Simulation summary

Formula  Symmetry  System  Theory  Remark  Result
LiCaAs  -  (001) surface slab, about 8 Å thick, with Ba for the outermost Ca  PBEsol  -  theoretical Eg 0.51 eV
SrScCuSeTe2  Cmcm  -  HSE06  -  cell parameter a 4.195 angstrom; lattice constant b 14.20 angstrom; lattice parameter c 10.46 angstrom; crystallographic density Dx 5.655 g/cm3; mean nearest-neighbour distance 2.689 angstrom; shortest nearest-neighbor distance 2.477 angstrom
Pt4Ni3Ga  I4/mmm  (100) surface, 3.8 Å film  HSE06  -  theoretical Eg 0.00 eV
double perovskite SFRO (100) surface  I4/m  5.5 Å film  r2SCAN  -  largest atomic spin magnetic moment 3.205 Bohr magnetons
A15 Zr3Au  -  Cu_Au, 1 in 8  PBEsol  -  substitution energy E_sub 1.59 eV
Cs5F4Cl  C2/m  V_F⁰ (site 1 of 2), 30-atom cell, from the pure elements  PBEsol  -  defect formation energy 5.83 eV
SrCa8Bi6  R-3  -  vdW-DF3-opt1  doubtful: it includes the strain energy of another functional's geometry  formation energy -0.95 eV per atom
Y5N  R-3m  -  PET-OMAD-S (machine-learned potential)  without LO-TO splitting  maximum zone-center phonon frequency (no LO-TO splitting) 384 cm-1
Zr4Ir4Fe3Co  P2/m  -  PBEsol+DMFT  -  theoretical Eg 0.00 eV
PbCd3SeTe3  Pmm2  Te_Se⁰, 32-atom cell, from the pure elements  vdW-DF3-opt2  doubtful: it includes the strain energy of another functional's geometry  defect formation energy 0.39 eV
Ta4InC2As  P-6m2  P_As, 1 in 4  PBEsol  -  DOS within ~0.4 eV of EF 0.368 states/eV per atom
MgCdZnSe3 (10-10) surface  P6_3mc  10.8 Å film  HISS  -  valence band maximum below the vacuum level 6.60 eV